First-principles data

crystal	method	Sb-C bond length to the leaving ligand in the reactant [Å]	Wiberg-Mayer bond order to the leaving group (total)	relaxed bond force constant k$_{relaxed}$ for the bond that dissociates [N/m]	q$_{Bader}$(leaving ligand) in the reactant [e]	D$_e$ (frozen fragment geometries) [kJ mol⁻¹]
gas-phase reaction Sb(CF3)3 → Sb(CF3)2 + CF3	PBE0-D3(BJ)	2.224	0.84	182	-0.39	234